Crystal	Symmetry	System	Method	Density of states within about 0.4 eV of the Fermi level [states/eV per atom]
Bi8TeSe3	P3m1	Sb substituting for Bi (site 6 of 8), 1 in 32	PBE+D3(BJ)	0.437